Simulation summary

PbF2(111)/Ag5SbS4(110) interface by r²SCAN+rVV10 => work of separation per unit area 0.422 J/m2, d_min (film–substrate) 2.33 angstrom, interface dipole potential step ΔV -0.697 eV
Li2ZrF6(10-10)/SnO2(100) junction, lattice match 2 by r²SCAN+rVV10 with HSE06 band edges => VBO (Li2ZrF6 relative to SnO2) -2.84 eV, CBO (Li2ZrF6 relative to SnO2) 3.29 eV
Ga4La3Mg7 (C2/m) by r2SCAN meta-GGA => r2SCAN work of adhesion to Mg(0001) 1.20 J/m2, r2SCAN wetting ratio with Mg(0001) 0.981
Er(10-10)/ZnAl2O4(100) interface by r²SCAN+rVV10 => d_min (film–substrate) 2.12 angstrom, interface dipole potential step ΔV -0.948 eV
VB(010)/tetragonal ZrO2(100) interface by r²SCAN+rVV10 (remark: this method failed a lab check: work of separation) => work of separation per unit area 2.60 J/m2
P6/mmm NbAu2(10-10) on Im-3m W(100), fit 3 by r²SCAN+rVV10 => work of separation per unit area 5.07 J/m2, d_min (film–substrate) 2.49 angstrom, Φ(NbAu2) − Φ(W) -0.308 eV
Er2MgSi2 (P4/mbm) by r2SCAN meta-GGA => r²SCAN work of adhesion W_ad with GaN(10−10) 2.04 J/m2, W_ad/W_coh on GaN(10−10) (r2SCAN) 0.63
Zr5Si3(10-10)/CaS(100) interface by r²SCAN+rVV10 (remark: this method failed a lab check: work of separation) => work of separation per unit area 1.33 J/m2